Relaxed structures from a DFT study of an ordered monolayer of the carboxylic acid C12H25NO2 (R-COOH → RCOO* + ½ H2, R = 11-aminoundecyl) on bare Ta(110)

They can include metastable forms, forms that only their symmetry keeps from distorting, and reference structures, such as a clean host or a free molecule. Many lattices were held, and may come from another functional. Learned potentials proposed many of the starting structures, and made any amorphous part.

A slab (24 C, 48 H, 2 N, 4 O and 20 Ta atoms), relaxed in rev-vdW-DF2 with the first 10 atoms held:
98
Lattice="6.6556 5.3786 0 -3.8032 2.6893 0 0 0 42" pbc="T T F"
Ta -1.902 1.345 1
Ta 0.951 1.345 1
Ta 0 4.034 1
Ta 2.852 4.034 1
Ta 1.902 6.723 1
Ta 0 0 3.329
Ta -0.951 2.689 3.329
Ta 1.902 2.689 3.329
Ta 0.951 5.379 3.329
Ta 3.803 5.379 3.329
Ta 0.96 1.33 5.645
Ta 2.85 4.023 5.621
Ta 0.015 4.056 5.627
Ta 1.905 6.724 5.658
Ta 4.758 6.681 5.653
Ta -0.895 2.709 7.911
Ta -3.791 2.681 7.969
Ta 1.914 2.663 7.991
Ta 3.803 5.306 7.975
Ta 0.947 5.388 8.012
O 2.52 6.331 9.333
O 0.607 3.758 9.386
O -1.675 4.039 9.64
O 5.158 5.563 9.592
C 5.028 4.178 9.793
C -0.61 3.2 9.964
C 1.063 6.441 11.232
H 0.112 1.754 11.305
H 1.303 5.366 11.253
C -0.451 2.7 11.365
H 2.721 3.474 11.375
H -2.465 1.912 11.507
H 1.864 6.957 11.801
H 0.188 3.413 11.923
C 3.537 3.958 11.946
H 3.3 5.032 12.016
C -1.758 2.49 12.13
H -2.225 3.471 12.325
H 0.165 4.974 13.228
C 3.659 3.34 13.343
H 5.461 6.111 13.26
C -1.508 1.774 13.46
H 1.564 2.925 13.716
H 4.498 3.831 13.874
H 3.076 6.699 13.919
H -0.648 2.253 13.971
C 2.428 3.372 14.244
C 3.954 7.157 14.416
H 2.147 4.416 14.477
H -2.987 2.826 14.638
H -0.868 4.239 15.285
C 2.688 2.6 15.539
H 4.503 5.369 15.504
C 4.239 6.421 15.726
H 3.596 3.011 16.025
H 0.628 2.201 16.073
H -1.518 1.483 16.201
H 2.172 6.038 16.251
C 1.541 2.614 16.546
C 3.084 6.449 16.728
H 1.297 3.658 16.82
H 2.845 7.499 16.989
H -1.719 3.453 17.529
H 3.617 4.612 17.74
C 1.863 1.813 17.809
C 3.386 5.662 18.004
H -1.007 4.896 18.259
H -0.182 1.442 18.411
H 4.308 6.065 18.469
H 1.329 5.293 18.574
C 0.753 1.834 18.859
C 2.257 5.688 19.035
H 0.533 2.881 19.144
H 2.035 6.736 19.314
H -2.506 2.663 19.816
H 2.805 3.835 20.015
C 1.09 1.022 20.109
C 2.577 4.881 20.295
H -1.771 4.09 20.552
H -0.961 0.69 20.716
H 3.505 5.281 20.75
H 0.534 4.462 20.898
C -0.012 1.044 21.169
C 1.454 4.898 21.331
H -0.198 2.082 21.507
H 1.206 5.946 21.589
H 3.375 7.208 22.044
C -3.496 2.859 22.386
H 2.044 3.088 22.359
C 1.8 4.136 22.606
H -2.568 3.217 22.868
H 5.022 5.209 22.988
H 2.719 4.581 23.051
N 5.916 5.473 23.414
N 0.658 4.129 23.533
H -0.89 1.019 23.829
H 0.493 5.078 23.883
H 0.874 3.558 24.355

A slab (12 C, 24 H, 1 N, 2 O and 12 Ta atoms), relaxed in rev-vdW-DF2 with the first 6 atoms held:
51
Lattice="4.754 2.6893 0 -3.8032 2.6893 0 0 0 42" pbc="T T F"
Ta -1.902 1.345 1
Ta 0.951 1.345 1
Ta 0 4.034 1
Ta 0 0 3.329
Ta -0.951 2.689 3.329
Ta 1.902 2.689 3.329
Ta 0.009 4.012 5.61
Ta 0.958 1.336 5.668
Ta 2.866 4.022 5.672
Ta 0.925 5.301 7.895
Ta 1.84 2.634 8.008
Ta -0.913 2.709 7.955
O 1.473 0.923 9.383
O -0.8 1.197 9.451
C 0.433 1.86 9.758
H 1.726 4.009 11.034
C 0.45 2.267 11.208
H -0.491 2.828 11.363
H 2.576 2.553 11.571
C 1.628 3.114 11.68
H 0.371 1.344 11.819
H -2.063 2.611 13.081
C 1.428 3.542 13.137
H 0.473 4.1 13.217
H -1.244 1.153 13.654
C -2.2 1.71 13.711
H 1.299 2.641 13.768
H -1.205 3.904 15.134
C -2.456 2.135 15.157
H -3.415 2.688 15.212
H -0.382 2.445 15.697
C -1.343 2.995 15.754
H 2.156 3.921 15.783
H 3.409 2.507 17.199
C -1.607 3.405 17.203
H 1.232 1.258 17.262
H 0.469 3.744 17.719
H -1.737 2.494 17.82
C -0.501 4.273 17.803
H -0.602 1.147 19.219
C 3.058 1.959 19.266
H 2.059 2.429 19.363
H -3.437 2.44 19.716
C 4.121 2.907 19.82
H -0.766 3.727 19.88
C 3.895 3.277 21.281
H 2.884 3.712 21.397
H 1.073 1.257 21.548
N 0.121 1.599 21.714
H 3.917 2.346 21.888
H 0.044 1.771 22.719

A slab (12 C, 24 H, 1 N, 2 O and 12 Ta atoms), relaxed in rev-vdW-DF2 with the first 6 atoms held:
51
Lattice="4.754 2.6893 0 -3.8032 2.6893 0 0 0 42" pbc="T T F"
Ta -1.902 1.345 1
Ta 0.951 1.345 1
Ta 0 4.034 1
Ta 0 0 3.329
Ta -0.951 2.689 3.329
Ta 1.902 2.689 3.329
Ta -0.029 4.042 5.615
Ta 0.931 1.343 5.662
Ta -1.919 1.36 5.669
Ta 0.897 5.331 7.929
Ta 1.868 2.622 7.961
Ta -0.964 2.74 7.961
O 0.321 1.67 9.302
O -2.345 2.421 9.568
C 1.607 1.122 9.736
H 0.25 4.078 10.892
C 1.923 1.625 11.121
H 1.848 2.726 11.07
C -0.511 3.959 11.687
H 1.119 1.284 11.804
H -0.487 2.9 12
H 3.641 3.237 12.462
H 1.97 4.607 12.839
C 3.627 2.2 12.853
H 2.805 2.173 13.593
C 1.141 4.624 13.572
H 1.122 3.62 14.038
H 0.486 1.3 14.151
C 0.466 0.304 14.638
H -1.186 2.758 14.729
H -0.385 0.338 15.344
C -2.045 2.803 15.425
H -2.068 1.824 15.943
H 2.014 2.2 15.924
C 1.985 1.225 16.45
H 0.33 3.699 16.61
H 1.111 1.277 17.126
C -0.548 3.755 17.281
H 3.504 3.159 17.745
H -0.58 2.786 17.816
C 3.457 2.196 18.29
H 1.794 4.644 18.495
H 2.568 2.266 18.945
C 0.906 4.728 19.15
H 0.196 1.454 19.553
H 0.859 3.783 19.725
C 0.161 0.5 20.13
H -1.601 3.014 20.384
H -0.711 0.579 20.802
N -2.45 2.963 20.954
H 1.44 0.989 21.679

A slab (12 C, 24 H, 1 N, 2 O and 12 Ta atoms), relaxed in rev-vdW-DF2 with the first 6 atoms held:
51
Lattice="4.754 2.6893 0 -3.8032 2.6893 0 0 0 42" pbc="T T F"
Ta -1.902 1.345 1
Ta 0.951 1.345 1
Ta 0 4.034 1
Ta 0 0 3.329
Ta -0.951 2.689 3.329
Ta 1.902 2.689 3.329
Ta -0.03 4.037 5.612
Ta 0.934 1.349 5.667
Ta 2.831 4.045 5.675
Ta 0.874 5.33 7.901
Ta 1.856 2.615 8.012
Ta -0.958 2.734 7.959
O 0.365 1.703 9.387
O -2.419 2.344 9.458
C 1.595 1.038 9.766
H 3.141 3.005 11.026
C 1.974 1.189 11.216
H -0.977 3.189 11.362
H 1.507 3.272 11.648
C 2.37 2.581 11.7
H 1.138 0.791 11.83
H -0.756 1.697 13.024
C 2.916 2.51 13.129
H -0.014 4.516 13.134
C -1.421 1.162 13.73
H 2.162 2.036 13.79
H -2.314 1.804 13.852
H 0.261 0.488 14.9
C -0.702 1.008 15.071
H -0.081 3.089 15.083
H 3.464 3.031 15.731
C -0.441 2.327 15.802
H -1.398 2.711 16.202
H 1.566 1.966 16.506
C 0.574 2.196 16.939
H 0.819 4.33 17.184
H 0.31 1.323 17.567
C 0.686 3.436 17.824
H 2.795 3.312 18.274
H -0.268 3.588 18.364
C 1.838 3.367 18.829
H -2.87 2.817 19.197
H 1.773 2.435 19.422
C 1.871 4.566 19.776
H -0.749 1.9 20.119
H 0.938 4.583 20.373
C -1.68 1.874 20.712
H 3.086 3.609 21.281
N -1.692 3.072 21.57
H -2.505 3.049 22.193
H -0.863 3.092 22.169

A slab (24 C, 48 H, 2 N, 4 O and 28 Ta atoms), relaxed in rev-vdW-DF2 with the first 14 atoms held:
106
Lattice="-9.5081 2.6893 0 -0.9508 -5.3786 0 0 0 42" pbc="T T F"
Ta -2.852 -4.034 1
Ta -9.508 -1.345 1
Ta -6.656 -1.345 1
Ta -3.803 -1.345 1
Ta -0.951 -1.345 1
Ta -7.606 1.345 1
Ta -4.754 1.345 1
Ta -7.606 -2.689 3.329
Ta -4.754 -2.689 3.329
Ta -1.902 -2.689 3.329
Ta -8.557 0 3.329
Ta -5.705 0 3.329
Ta -2.852 0 3.329
Ta 0 0 3.329
Ta -9.519 -1.356 5.606
Ta -3.791 -1.369 5.617
Ta -6.646 -1.321 5.597
Ta -2.854 -4.049 5.683
Ta -0.948 -1.345 5.691
Ta -4.747 1.331 5.692
Ta -7.613 1.353 5.668
Ta -7.513 -2.607 7.91
Ta -8.655 -0.065 7.898
Ta -2.925 -0.09 7.949
Ta -1.966 -2.785 7.994
Ta -10.322 -2.679 8.022
Ta -4.686 -2.629 7.954
Ta -5.849 -0.06 7.98
O -2.366 -4.547 9.358
O -4.595 -4.069 9.483
O -6.551 1.284 9.465
O -8.892 1.228 9.564
C -3.32 -3.499 9.759
C -7.734 2.004 9.769
H -7.063 -1.381 10.606
H -1.795 -1.483 10.81
C -8.653 -2.746 11.143
C -3.238 -3.051 11.197
H -9.511 -2.051 11.2
H -4.142 -2.429 11.342
C -7.359 -2.007 11.474
H -6.541 -2.739 11.61
C -2.011 -2.235 11.597
H -1.114 -2.88 11.654
H -3.357 -3.939 11.85
H -7.89 1.834 11.887
H -5.851 0.203 12.178
H -8.3 -0.375 12.516
H -0.691 -0.046 12.571
C -7.493 -1.113 12.702
H -3.097 -0.828 12.815
C -2.232 -1.51 12.929
C -6.206 -0.37 13.059
H -5.411 -1.106 13.288
C -1.018 -0.71 13.394
H -7.825 -1.71 13.572
H -9.679 1.29 13.582
H -2.521 -2.241 13.71
H -5.67 -3.496 13.818
H -7.177 1.309 14.018
H -10.117 -1.17 14.247
C -6.388 0.567 14.253
H -3.044 -4.53 14.439
C -1.27 0.136 14.643
C -5.117 1.303 14.675
H -4.336 0.562 14.93
C -0.982 -4.468 15.094
H -6.771 -0.014 15.114
H -9.678 -2.496 15.33
H -4.598 -1.849 15.484
H -1.626 -0.511 15.469
H -7.07 -2.401 15.61
C -6.29 -3.145 15.867
H -9.058 0.448 15.905
H -1.997 -2.811 16.043
C -1.22 -3.557 16.298
C -5.028 -2.42 16.332
H -4.265 -3.163 16.629
H -6.703 -3.732 16.71
C -9.463 -0.139 16.753
H -8.68 -0.885 16.999
H -1.639 -4.144 17.139
H -3.585 -0.166 17.105
H -6.05 -0.733 17.232
C -5.271 -1.472 17.507
H -7.994 2.082 17.514
H -0.946 -1.153 17.688
C -9.678 0.792 17.948
C -4.004 -0.743 17.95
H -3.243 -1.497 18.229
H -5.678 -2.052 18.358
C -8.407 1.525 18.378
H -7.631 0.793 18.677
H -0.569 -2.477 18.803
H -4.987 0.957 18.853
C -4.224 0.205 19.124
H -0.869 -4.845 19.241
H -7.993 -1.623 19.162
N -3.931 -4.455 19.445
C -9.588 -2.873 19.533
H -2.254 0.258 19.726
N -8.419 -2.097 19.964
H -4.639 -0.371 19.981
H -4.069 -3.827 20.241
H -7.703 -2.718 20.35
H -9.02 1.956 20.411

A slab (24 C, 48 H, 2 N, 4 O and 28 Ta atoms), relaxed in rev-vdW-DF2 with the first 14 atoms held:
106
Lattice="0 8.0679 0 -6.6556 2.6893 0 0 0 42" pbc="T T F"
Ta -1.902 1.345 1
Ta -5.705 4.034 1
Ta -2.852 4.034 1
Ta 0 4.034 1
Ta -3.803 6.723 1
Ta -0.951 6.723 1
Ta -4.754 9.412 1
Ta 0 0 3.329
Ta -3.803 2.689 3.329
Ta -0.951 2.689 3.329
Ta -4.754 5.379 3.329
Ta -1.902 5.379 3.329
Ta -5.705 8.068 3.329
Ta -2.852 8.068 3.329
Ta -1.899 1.341 5.618
Ta -5.701 4.027 5.631
Ta -2.836 4.043 5.648
Ta -0.965 6.724 5.648
Ta -4.763 9.401 5.645
Ta -0.001 4.027 5.666
Ta -3.792 6.731 5.705
Ta -3.861 2.659 7.902
Ta -4.727 5.319 7.878
Ta -0.036 8.055 7.891
Ta -0.938 2.588 7.951
Ta -1.886 5.385 7.977
Ta -2.804 8.131 8.025
Ta -5.724 8.039 8.055
O -6.087 6.183 9.328
O -5.37 9.852 9.303
O -1.663 3.958 9.521
O -4.056 8.028 9.682
C -0.385 4.526 9.753
C -4.018 9.431 9.776
H -1.7 6.512 10.771
H -3.906 4.03 10.91
H -5.443 3.193 11.138
C -3.742 1.875 11.183
C -0.217 4.978 11.184
H -2.646 1.92 11.327
H -5.915 8.198 11.289
C -4.397 3.224 11.49
C -1.388 5.866 11.619
H -0.164 4.079 11.827
H -2.258 5.224 11.84
H -4.131 9.186 11.893
H -0.525 7.654 12.491
H -6.289 4.608 12.726
H -3.117 7.496 12.748
H -4.887 5.682 12.759
C -1.091 6.763 12.826
C -4.421 3.576 12.978
C -5.322 4.784 13.239
H -3.397 3.763 13.36
H -4.81 2.708 13.547
C -2.386 7.185 13.519
H -0.441 6.235 13.55
H -2.826 6.293 14.006
H -1.904 1.16 14.06
H -0.845 3.333 14.309
H -6.147 7.147 14.485
H -4.356 8.778 14.506
C -2.253 8.299 14.555
C -5.605 5.066 14.713
C -6.587 6.223 14.905
H -6.018 4.152 15.184
H -4.66 5.287 15.249
H -1.476 8.034 15.299
C -3.58 8.557 15.267
H -3.247 2.561 15.81
H -3.907 7.624 15.765
H -2.238 4.698 15.914
H -0.911 5.847 16.14
H -5.683 10.054 16.161
C -3.564 1.618 16.296
C -0.33 3.774 16.359
C -1.342 4.907 16.533
H -0.755 2.839 16.773
H -6.084 6.685 16.964
C -4.929 9.874 16.954
H -2.807 1.394 17.073
H -4.629 3.884 17.503
H -5.217 8.933 17.461
H -0.422 0.699 17.627
H -3.645 6.131 17.599
H -2.264 7.211 17.838
C -4.997 2.949 17.967
C -1.762 5.111 17.987
C -2.727 6.275 18.201
H -2.234 4.182 18.361
C -6.417 3.161 18.488
H -0.856 5.264 18.606
H -4.32 2.728 18.816
H -0.142 7.603 18.931
H -1.769 2.271 19.034
H -6.044 5.196 19.128
C -6.549 4.283 19.511
C -3.119 6.455 19.666
N -1.315 1.826 19.839
N -3.876 7.703 19.854
H -3.203 8.482 19.865
H -3.754 5.607 19.98
H -2.198 6.412 20.289
H -6.029 3.996 20.442
H -1.394 2.501 20.605
H -4.324 7.705 20.774
